First-principles data

polar orthorhombic (Pca21) Hf0.5Zr0.5O2 with La on 6.25% of the cation sites, Al on 6.25% of the cation sites and compensating vacancies on 3.12% of the O sites, stress-free, one quasi-random Hf14Zr14La2Al2O62 cell, single domain, axis 1 the long one and 3 along the polarization as counted from fluorite by HSE (remark: not checked against measurements; the polar phase is strongly distorted) → piezoelectric modulus d33 -2.4 pm/V, piezoelectric modulus d31 -2.2 pm/V, piezoelectric modulus d32 -3.5 pm/V, piezoelectric modulus d15 -4.7 pm/V, piezoelectric modulus d24 12.9 pm/V, clamped-film piezoelectric coefficient d33,f along c -3.91 pm/V
wurtzite GaN with Ca on 16.7% of the cation sites and Sn on 16.7% of the cation sites, stress-free, one quasi-random Ga32Ca8Sn8N48 cell, single domain by r²SCAN+rVV10 (remark: this method missed its lab check) → piezoelectric modulus d33 7.0 pm/V, piezoelectric modulus d31 -3.2 pm/V, piezoelectric modulus d15 -5.3 pm/V, clamped-film piezoelectric coefficient d33,f along c 4.44 pm/V
wz-AlN with a cation-site Sb concentration of 8.33%, stress-free, one quasi-random Al44Sb4N48 cell, single domain by GGA-PBEsol (remark: the same calculation in r2SCAN+rVV10 missed its lab check) → piezoelectric modulus d33 4.0 pm/V, piezoelectric modulus d31 -1.9 pm/V, piezoelectric modulus d15 -1.4 pm/V, clamped-film piezoelectric coefficient d33,f along c 2.78 pm/V
6.25% Si-substituted polar orthorhombic HfO2 (Pca21) with layer-by-layer dopant filling of adjacent cation planes normal to b, stress-free, Hf30Si2O64 cell, single domain, axis 1 the long one and 3 along the polarization as counted from fluorite by HSE (remark: not checked against measurements; the polar phase is strongly distorted; uncertain, as one strain is very soft; linear only in small strains) → piezoelectric modulus d33 -0.6 pm/V, piezoelectric modulus d31 -14.7 pm/V, piezoelectric modulus d32 -0.4 pm/V, piezoelectric modulus d15 -15.0 pm/V, piezoelectric modulus d24 11.9 pm/V
wurtzite Al0.67Sc0.33N:Ge with 18.8% cation-site substitution and 6.25% of cation sites vacant for charge compensation, stress-free, one quasi-random Al20Sc16Ge9N48 cell, single domain by r²SCAN (remark: the same calculation in r2SCAN+rVV10 missed its lab check) → piezoelectric modulus d33 20.8 pm/V, piezoelectric modulus d31 -6.8 pm/V, piezoelectric modulus d15 -2.2 pm/V, clamped-film piezoelectric coefficient d33,f along c 13.06 pm/V
wurtzite Al0.83Sc0.17N with compensating vacancies on 4.17% of the cation sites and compensating vacancies on 4.17% of the N sites, stress-free, one quasi-random Al38Sc8N46 cell, single domain by LDA → piezoelectric modulus d33 20.9 pm/V, piezoelectric modulus d31 -7.3 pm/V, piezoelectric modulus d15 -3.0 pm/V, clamped-film piezoelectric coefficient d33,f along c 12.28 pm/V
polar orthorhombic (Pca21) HfO2 with Be on 6.25% of the cation sites and compensating vacancies on 3.12% of the O sites, stress-free, one quasi-random Hf30Be2O62 cell, single domain, axis 1 the long one and 3 along the polarization as counted from fluorite by r²SCAN+rVV10 (remark: not checked against measurements) → piezoelectric modulus d33 -1.7 pm/V, piezoelectric modulus d31 -2.5 pm/V, piezoelectric modulus d32 -1.8 pm/V, piezoelectric modulus d15 0.1 pm/V, piezoelectric modulus d24 8.8 pm/V, clamped-film piezoelectric coefficient d33,f along c -3.01 pm/V
wz-AlN with a cation-site Ga concentration of 83.3%, stress-free, one quasi-random Ga40Al8N48 cell, single domain by GGA-PBEsol (remark: the same calculation in r2SCAN+rVV10 missed its lab check) → piezoelectric modulus d33 3.0 pm/V, piezoelectric modulus d31 -1.6 pm/V, piezoelectric modulus d15 -3.4 pm/V, clamped-film piezoelectric coefficient d33,f along c 2.21 pm/V